| compound | space group | case | functional | remark | density of electronic states g(E) within roughly 0.2 eV on either side of the Fermi level [states/eV per atom] | highest spin magnetic moment among all atomic sites [Bohr magnetons] |
|---|---|---|---|---|---|---|
| PbSrRu2O6 | Fm-3m | at 1.5 GPa | DFT-PBEsol | doubtful: the k-mesh, or the interpolation on it, may be too coarse | 0.508 | 1.121 |